Simulation summary

Ga₃AlPAs₃ in Cm
functional: GW (G₀W₀@PBE)
calculated band gap: 1.77 eV

K₂AuF₄ in C2/m, initial structure: P2/c
functional: PBE
calculated band gap: 0.00 eV

cubic antiperovskite Na₃OI
functional: HSE06@PBE
calculated band gap: 3.48 eV

CdZnSeTe in Pmm2, +2% biaxial strain in the (001) plane
functional: HSE06@PBE
calculated band gap: 1.54 eV